Task: estimate the r2SCAN result for MnCrVS4 (Cm, monoclinic).
Answer: phonon contribution to the Helmholtz free energy (T = 50 K) 43 meV atom⁻¹, phonon contribution to the Helmholtz free energy (T = 100 K) 41 meV atom⁻¹, phonon contribution to the Helmholtz free energy (T = 200 K) 29 meV atom⁻¹, phonon contribution to the Helmholtz free energy (T = 298 K) 8 meV atom⁻¹, phonon contribution to the Helmholtz free energy (T = 600 K) -100 meV atom⁻¹ and phonon contribution to the Helmholtz free energy (T = 1000 K) -301 meV atom⁻¹

Q: What does r2SCAN give for shandite-type Co3InSnS2?
A: The phonon contribution to the Helmholtz free energy (T = 50 K) is 40 meV atom⁻¹, the phonon contribution to the Helmholtz free energy (T = 100 K) is 37 meV atom⁻¹, the phonon contribution to the Helmholtz free energy (T = 200 K) is 22 meV atom⁻¹, the phonon contribution to the Helmholtz free energy (T = 298 K) is -4 meV atom⁻¹, the phonon contribution to the Helmholtz free energy (T = 600 K) is -122 meV atom⁻¹ and the phonon contribution to the Helmholtz free energy (T = 1000 K) is -339 meV atom⁻¹.

Q: What does r2SCAN give for Sr4NF5 (Immm)?
A: The phonon contribution to the Helmholtz free energy (T = 50 K) is 38 meV atom⁻¹, the phonon contribution to the Helmholtz free energy (T = 100 K) is 35 meV atom⁻¹, the phonon contribution to the Helmholtz free energy (T = 200 K) is 20 meV atom⁻¹, the phonon contribution to the Helmholtz free energy (T = 298 K) is -5 meV atom⁻¹, the phonon contribution to the Helmholtz free energy (T = 600 K) is -125 meV atom⁻¹ and the phonon contribution to the Helmholtz free energy (T = 1000 K) is -343 meV atom⁻¹.

Task: estimate the r2SCAN result for BaMgB2O5 (P21/c, monoclinic).
Answer: phonon contribution to the Helmholtz free energy (T = 50 K) 97 meV atom⁻¹, phonon contribution to the Helmholtz free energy (T = 100 K) 96 meV atom⁻¹, phonon contribution to the Helmholtz free energy (T = 200 K) 87 meV atom⁻¹, phonon contribution to the Helmholtz free energy (T = 298 K) 73 meV atom⁻¹, phonon contribution to the Helmholtz free energy (T = 600 K) -2 meV atom⁻¹ and phonon contribution to the Helmholtz free energy (T = 1000 K) -152 meV atom⁻¹

Task: estimate the r2SCAN result for Ba4SrF10 (I4/m).
Answer: phonon contribution to the Helmholtz free energy (T = 50 K) 34 meV atom⁻¹, phonon contribution to the Helmholtz free energy (T = 100 K) 31 meV atom⁻¹, phonon contribution to the Helmholtz free energy (T = 200 K) 15 meV atom⁻¹, phonon contribution to the Helmholtz free energy (T = 298 K) -13 meV atom⁻¹, phonon contribution to the Helmholtz free energy (T = 600 K) -138 meV atom⁻¹ and phonon contribution to the Helmholtz free energy (T = 1000 K) -364 meV atom⁻¹

Q: What does r2SCAN give for AuGaO2 (R-3m, rhombohedral)?
A: The phonon contribution to the Helmholtz free energy (T = 50 K) is 59 meV atom⁻¹, the phonon contribution to the Helmholtz free energy (T = 100 K) is 57 meV atom⁻¹, the phonon contribution to the Helmholtz free energy (T = 200 K) is 45 meV atom⁻¹, the phonon contribution to the Helmholtz free energy (T = 298 K) is 26 meV atom⁻¹, the phonon contribution to the Helmholtz free energy (T = 600 K) is -72 meV atom⁻¹ and the phonon contribution to the Helmholtz free energy (T = 1000 K) is -258 meV atom⁻¹.

Q: What does r2SCAN give for NiPd3Si4 (P21/m, monoclinic)?
A: The phonon contribution to the Helmholtz free energy (T = 50 K) is 40 meV atom⁻¹, the phonon contribution to the Helmholtz free energy (T = 100 K) is 38 meV atom⁻¹, the phonon contribution to the Helmholtz free energy (T = 200 K) is 24 meV atom⁻¹, the phonon contribution to the Helmholtz free energy (T = 298 K) is 0.0 meV atom⁻¹, the phonon contribution to the Helmholtz free energy (T = 600 K) is -115 meV atom⁻¹ and the phonon contribution to the Helmholtz free energy (T = 1000 K) is -326 meV atom⁻¹.

Q: What does r2SCAN+rVV10 give for Cs2AgSbCl6 double perovskite (Fm-3m)?
A: The phonon contribution to the Helmholtz free energy (T = 50 K) is 17 meV atom⁻¹, the phonon contribution to the Helmholtz free energy (T = 100 K) is 8 meV atom⁻¹, the phonon contribution to the Helmholtz free energy (T = 200 K) is -24 meV atom⁻¹, the phonon contribution to the Helmholtz free energy (T = 298 K) is -68 meV atom⁻¹, the phonon contribution to the Helmholtz free energy (T = 600 K) is -247 meV atom⁻¹ and the phonon contribution to the Helmholtz free energy (T = 1000 K) is -544 meV atom⁻¹.

Task: estimate the r2SCAN+U result for NiRhAsO6 (P-31c).
Answer: phonon contribution to the Helmholtz free energy (T = 50 K) 75 meV atom⁻¹, phonon contribution to the Helmholtz free energy (T = 100 K) 74 meV atom⁻¹, phonon contribution to the Helmholtz free energy (T = 200 K) 68 meV atom⁻¹, phonon contribution to the Helmholtz free energy (T = 298 K) 55 meV atom⁻¹, phonon contribution to the Helmholtz free energy (T = 600 K) -19 meV atom⁻¹ and phonon contribution to the Helmholtz free energy (T = 1000 K) -172 meV atom⁻¹

Q: What does r2SCAN give for Ti3Zn3C (Fd-3m, cubic)?
A: The phonon contribution to the Helmholtz free energy (T = 50 K) is 46 meV atom⁻¹, the phonon contribution to the Helmholtz free energy (T = 100 K) is 44 meV atom⁻¹, the phonon contribution to the Helmholtz free energy (T = 200 K) is 31 meV atom⁻¹, the phonon contribution to the Helmholtz free energy (T = 298 K) is 9 meV atom⁻¹, the phonon contribution to the Helmholtz free energy (T = 600 K) is -99 meV atom⁻¹ and the phonon contribution to the Helmholtz free energy (T = 1000 K) is -301 meV atom⁻¹.

Task: estimate the r2SCAN result for K2CN2 (C2/m, monoclinic).
Answer: phonon contribution to the Helmholtz free energy (T = 50 K) 78 meV atom⁻¹, phonon contribution to the Helmholtz free energy (T = 100 K) 75 meV atom⁻¹, phonon contribution to the Helmholtz free energy (T = 200 K) 60 meV atom⁻¹, phonon contribution to the Helmholtz free energy (T = 298 K) 36 meV atom⁻¹, phonon contribution to the Helmholtz free energy (T = 600 K) -72 meV atom⁻¹ and phonon contribution to the Helmholtz free energy (T = 1000 K) -267 meV atom⁻¹

Task: estimate the r2SCAN result for KAs4O6(N3) (P6/mmm).
Answer: phonon contribution to the Helmholtz free energy (T = 50 K) 73 meV atom⁻¹, phonon contribution to the Helmholtz free energy (T = 100 K) 70 meV atom⁻¹, phonon contribution to the Helmholtz free energy (T = 200 K) 56 meV atom⁻¹, phonon contribution to the Helmholtz free energy (T = 298 K) 34 meV atom⁻¹, phonon contribution to the Helmholtz free energy (T = 600 K) -66 meV atom⁻¹ and phonon contribution to the Helmholtz free energy (T = 1000 K) -254 meV atom⁻¹